DFT results

| Compound | System | Method | Remark | Result |
|---|---|---|---|---|
| near-interfacial H_i defect in the SiO2-on-Si(001) structure (model #3) | z = 5.6 Å into a-SiO2 (z = 0 at interface 1), nearest bonded atoms 1 O at q = +1 and 1 Si at q = -1 | HISS | one site in one model; its depth differs with its charge; the same calculation in HSE06 missed its lab check | +1/-1 trap level above the silicon valence band edge 1.23 eV |
| O vacancy near the interface of HfO2/SiO2 on Si(110) | interface 2: first SiO2/HfO2 interface, depth in amorphous HfO2: 2.9 Å, nearest neighbors of site: 4 Hf | HISS | one site in one model; one charge is only metastable; the glass itself may hold the carrier; a nearby site is lower; a lower state of another sort isn't counted; the same calculation in HSE06 missed its lab check | +1/0 trap level above the silicon valence band edge 1.45 eV |
| Si3≡Si• center with its central Si replaced by B near the interface between HfO2 and Si(001) | d = 0.6 Å into Si, interface 1: upper Si(001)/HfO2 | HISS | one site in one model; the same calculation in HSE06 missed its lab check | 0/-1 trap level above the silicon valence band edge 1.12 eV |
| nitrogen vacancy near the Si3N4/Si(001) interface | layer: amorphous Si3N4, distance from interface 1: 0.3 Å, bonded atoms: 3 Si | TASK | one site in one model; one charge is only metastable; a nearby site is lower; a lower state of another sort isn't counted; the carrier is trapped on other atoms nearby; the defect moves or rebonds away from this site; not converged with the cell's size; the same calculation in HSE06 missed its lab check | +1/0 trap level above the silicon valence band edge -0.28 eV |
| H interstitial near the interfaces of a Hf0.5Zr0.5O2/SiO2/Si(001) gate stack | 1.5 Å into the amorphous Hf0.5Zr0.5O2 from interface 3, the second interface of SiO2 with Hf0.5Zr0.5O2, bonded to 1 O at charge +1, bonded to 1 Hf at charge -1 | DFT-r2SCAN | one site in one model; one charge is only metastable; the same calculation in HSE06 missed its lab check | +1/0 trap level above the silicon valence band edge 1.82 eV; 0/-1 trap level above the silicon valence band edge -0.79 eV |